DFT results

[HSE06 ΔSCF on r2SCAN geometries] amorphous oxide with a metal composition of In:Ga:Zn = 1:3:2, metal with a share of the trapped electrons at interstitial H (charge -1; with two electrons trapped on metals) (remark: not checked against measurements; a learned potential made the glass; without the cell's charged background, about 0.2 eV higher per unit of positive charge; some sites include a lasting rearrangement of the glass; most sites are probably less stable than at charge +1): avg. ΔBE(Ga 2p) (15 Ga sites, vs. mean Ga BE of the defect-free film) = -0.52 eV, Ga 2p CLS (min. of 15 Ga sites, site BE minus average Ga BE in the defect-free film) = -1.04 eV, Ga 2p core-level binding energy shift relative to the Ga average in the defect-free film (maximum over 15 sites where the atom is Ga) = 0.04 eV, avg. ΔBE(Zn 2p) (4 Zn sites, vs. mean Zn BE of the defect-free film) = -0.07 eV, Zn 2p CLS (min. of 4 Zn sites, site BE minus average Zn BE in the defect-free film) = -0.48 eV, Zn 2p core-level binding energy shift relative to the Zn average in the defect-free film (maximum over 4 sites where the atom is Zn) = 0.11 eV
[HSE06 ΔSCF] Al₂O₃ on InGa₃Zn₂O₈ (both amorphous), Ga atom (bonded to 4 O at 1.81 to 1.90 Å; 0.5 Å into the amorphous InGa3Zn2O8 from the interface) in a stack (remark: atoms' shifts narrowly missed their lab check; one small model of the interface): EB − ⟨EB⟩ for Ga 2p (average taken inside the amorphous InGa₃Zn₂O₈) = 0.10 eV
[HSE06 ΔSCF on r2SCAN geometries] diamond cubic silicon (Fd3̄m), substitutional gallium atom adjacent to a substitutional selenium atom, charge +1, atom: Ga with 3 Si at 2.37 Å and 1 Se at 2.65 Å, part of the defect (remark: such values missed their lab check, which had only other elements; one k-point can split like atoms by about 0.3 eV): ΔEB(Ga 2p) relative to Ga_Si (q = -1) = 1.36 eV
[r2SCAN ΔSCF] low-density a-InGaZnO₄ (ρ = 5.53 g/cm³), Ga atom (neighbours O at 1.81, 1.84 and 1.89 Å; H at 1.63 Å; nearest metal Ga at 2.99 Å; 1.63 Å from the defect) at an O vacancy holding one H (charge +1; as H on metal; the missing O was bonded to 1 In, 1 Ga and 1 Zn; nearest metals Ga at 1.7 Å, Zn at 2.0 Å, In at 2.3 Å, Ga at 2.8 Å and Ga at 3.3 Å) (remark: not checked against measurements; a learned potential made the glass; includes a lasting rearrangement of the glass; without the cell's charged background, about 0.2 eV higher per unit of positive charge): XPS chemical shift ΔEb of the Ga 2p level relative to its mean in the defect-free film = 0.86 eV
[PBEsol ΔSCF on r2SCAN geometries] β-Ga2O3 (C2/m), W on Ga's site, charge +3, on the Ga site with 6 O at 1.94 to 2.07 Å, atom: Ga with 6 O at 1.89 to 2.24 Å, 3.2 Å from the defect (remark: such values missed their lab check, which had only other elements): Ga 2p binding energy shift with respect to the corresponding site in the pristine bulk = 1.35 eV, Ga 2p BE shift referenced to the mean over Ga sites in the pristine host = 1.28 eV
[r2SCAN ΔSCF] amorphous Ga-Zn oxide (Ga:Zn = 2:1), Ga atom (with a share of the trapped electrons; neighbours O at 1.91, 2.02 and 2.04 Å; nearest metal Zn at 2.63 Å; 1.41 Å from the defect) at an O vacancy holding one H (charge -1; as H on metal; the missing O was bonded to 2 Ga and 1 Zn; nearest metals Ga at 1.4 Å, Zn at 1.5 Å, Ga at 2.1 Å, Zn at 3.1 Å and Ga at 3.3 Å) (remark: not checked against measurements; a learned potential made the glass; metals trap two of the electrons, and in HSE06 such forms are almost never as stable as charge +1; without the cell's charged background, about 0.2 eV higher per unit of positive charge): XPS chemical shift ΔEb of the Ga 2p level relative to its mean in the defect-free film = -0.87 eV
[r2SCAN ΔSCF] amorphous oxide with a metal composition of In:Ga:Zn = 4:1:1, random atom, defect-free (remark: not checked against measurements; a learned potential made the glass): average Ga 2p binding energy shift of 8 sites with respect to the Ga average in the defect-free film = -0.02 eV, shift in Ga 2p core-electron binding energy (ΔCEBE) from the Ga average of the film without defects, minimum of 8 sites = -0.19 eV, Ga 2p chemical shift with respect to the average Ga 2p binding energy in the defect-free film, highest of 8 sites = 0.34 eV, 1σ spread of the Ga 2p core-level binding-energy shift over 8 sites = 0.18 eV, Ga 2p XPS binding-energy shift from the element's average in the defect-free film (mean over the 4 sites 4-fold coordinated by O) = 0.05 eV, Ga 2p XPS binding-energy shift from the element's average in the defect-free film (mean over the 3 sites 5-fold coordinated by O) = -0.10 eV
[HSE06 ΔSCF on r2SCAN geometries] zinc-blende GaAs (F-43m), vacancy of As, charge +1, atom: Ga with 3 As at 2.40 Å, 2.9 Å from the defect (remark: such values missed their lab check, which had only other elements; one k-point can split like atoms by about 0.3 eV): Ga 2p core-level binding energy shift from the defect-free crystal = 0.79 eV
[PBEsol ΔSCF on HSE06 geometries] SiO₂ on InGaZnO₄ (both amorphous), Ga atom (bonded to 3 O at 1.79 to 1.85 Å and 1 F at 1.90 Å; bonded to the added F; 2.7 Å into the amorphous InGaZnO4 from the interface) at an O vacancy with added F (charge +1; 1.3 Å into the amorphous InGaZnO4 from the interface) in a stack (remark: atoms' shifts narrowly missed their lab check; one small model of the interface; includes a wider rearrangement of the stack): XPS binding-energy shift of Ga 2p from the same atom's defect-free value = 0.66 eV, initial-state component of the Ga 2p CLS vs. the same atom in the defect-free cell = 0.55 eV, screening part of the defect-induced Ga 2p core-level shift (same atom, with vs. without the defect) = 0.11 eV
[HSE06 ΔSCF] HfO₂ layer on the (0001) surface of GaN, Ga atom (bonded to 4 N at 1.93 to 2.02 Å; 1.6 Å into the GaN from the interface at the N face (000-1) of GaN) in a stack (remark: atoms' shifts narrowly missed their lab check; one small model of the interface): Ga 2p XPS peak shift toward higher binding energy from the average position inside the GaN = -0.03 eV
[HSE06 ΔSCF on r2SCAN geometries] amorphous InGaO_x (In/Ga = 1/5), Ga atom (with a share of the trapped electrons; neighbours O at 1.88, 1.91 and 2.07 Å; nearest metal In at 2.81 Å; 1.28 Å from the defect) at an O vacancy (charge 0; the missing O was bonded to 1 In and 3 Ga; nearest metals Ga at 1.3 Å, In at 2.2 Å, Ga at 2.4 Å, Ga at 3.0 Å and In at 3.5 Å) (remark: not checked against measurements; a learned potential made the glass): XPS chemical shift ΔEb of the Ga 2p level relative to its mean in the defect-free film = -0.50 eV
[LAK ΔSCF on r2SCAN geometries] amorphous InGaO_x (In/Ga = 2/1), Ga atom (neighbours O at 1.95, 1.96, 1.97, 2.01 and 2.05 Å; H at 1.81 Å; nearest metal In at 3.12 Å; 1.81 Å from the defect) at interstitial H (charge -1; as H on metal; nearest metals Ga at 1.8 Å, In at 1.8 Å, In at 2.9 Å, Ga at 3.0 Å and Ga at 3.3 Å) (remark: not checked against measurements; a learned potential made the glass; usually not the lowest form at this charge; without the cell's charged background, about 0.2 eV higher per unit of positive charge): XPS chemical shift ΔEb of the Ga 2p level relative to its mean in the defect-free film = -0.57 eV